vdW-DF-cx gives Ba4SiGe3O12 (#1) (remark: doubtful: it includes the strain energy of another functional's geometry) an alloy formation enthalpy from the P212121 parent compounds BaGeO3 and BaSiO3 of 2.372 meV/atom.